| compound | symmetry | experiment | method | result |
|---|---|---|---|---|
| ordered K0.5Na0.5MgSn2O5F | C2/m | - | B3LYP | atomic volume 16 Å³ per atom |
| 33R-SiC | R3m | SiC (phase not stated): static permittivity = 10.03 | r²SCAN | static dielectric constant κ 10 |